DFT results

crystal; symmetry; system; theory; remark; result
Hf3Zr3NbN8; R-3m, #166; -; SOGGA; -; density of states within about 0.4 eV of the Fermi level 0.309 states/eV per atom
Ba3Sc2NbO9; P-3m1; neutral H interstitial, 30-atom cell; r²SCAN; -; density of states within about 0.4 eV of the Fermi level 0.419 states/eV per atom
Ba2MgAu4Si3; P-4m2, #115; arsenic dopant on a silicon site (AsSi) (4-fold site), sublattice concentration 1/12; HISS; -; density of states within about 0.4 eV of the Fermi level 0.327 states/eV per atom
Cr (chromium); Pm-3n, #223; -; GGA-PBEsol; -; density of states within about 0.4 eV of the Fermi level 0.817 states/eV per atom
Y3ZrRh4; P4/mmm, #123; strontium dopant on an yttrium site (SrY) (14-fold site), sublattice concentration 1/12; r²SCAN; -; density of states within about 0.4 eV of the Fermi level 0.520 states/eV per atom
Ag4Cu3Pd3; Cmmm, #65; -; r²SCAN; -; density of states within about 0.4 eV of the Fermi level 0.307 states/eV per atom
cubic palladium diselenide; -; lead dopant on a palladium site (PbPd), sublattice concentration 1/8; MS2; -; density of states within about 0.4 eV of the Fermi level 0.542 states/eV per atom
beta-Nb2C; P-31m; N substituting for C (site 2 of 2), 1 in 9; HSE; -; density of states within about 0.4 eV of the Fermi level 0.302 states/eV per atom
Ba2MgAu; R3m, #160; lead dopant on a magnesium site (PbMg), sublattice concentration 1/7; r²SCAN; -; density of states within about 0.4 eV of the Fermi level 0.897 states/eV per atom
Ti5Co6Ni; Immm, #71; -; HSE; -; density of states within about 0.4 eV of the Fermi level 0.404 states/eV per atom
TiAu2Ga; P4/mmm; neutral Au vacancy, 32-atom cell; GGA-PBEsol; -; "density of states within about 0.4 eV of the Fermi level 0.707 states/eV per atom; spin polarisation near the Fermi level 2.86 %; net spin moment of the cell 6.188 μB; largest spin moment on one atom 0.670 μB"
Zr2WMo3; R-3m, #166; neutral tungsten antisite on the molybdenum site (WMo), 24-site supercell; vdW-DF3-opt1; -; density of states within about 0.4 eV of the Fermi level 0.608 states/eV per atom
MgAu5Bi; P4/mmm; -; HSE; -; density of states within about 0.4 eV of the Fermi level 0.308 states/eV per atom
Mg3Zn2; C2/m, #12; copper dopant on a zinc site (CuZn), sublattice concentration 1/12; HSE; -; density of states within about 0.4 eV of the Fermi level 0.269 states/eV per atom
MoReS3Te; Pm; P substituting for S (site 1 of 3), 8.33% P; rVV10; doubtful: the cells may differ in a second way, such as a distortion that only some of them made, so their differences needn't come from the stated change; density of states within about 0.4 eV of the Fermi level 0.429 states/eV per atom
MgTi2Rh3; P4/mmm, #123; neutral missing magnesium atom (VMg), 24-site supercell; optB86b-vdW; -; density of states within about 0.4 eV of the Fermi level 0.731 states/eV per atom